Calculated properties

We ran ωB97M-V/SMD//B3LYP-D4 on the intermediate in the aqueous cleavage of the Si-O bond of Si(OSiH3)(OH)2-OH (a cluster model of SiO2) by HF with H3O⁺ (3 further explicit waters, etchant at 1 mol/L, its parts already together, associative path; at this point: adduct) and found that its Wiberg bond index (WBI) for the Si-O bond to the departing group is 0.40, its IAO charge on the central Si atom is 1.93 e, its IAO-derived partial atomic charge on the O being displaced is -0.70 e and its Si-F Wiberg bond order (new bond) is 0.52.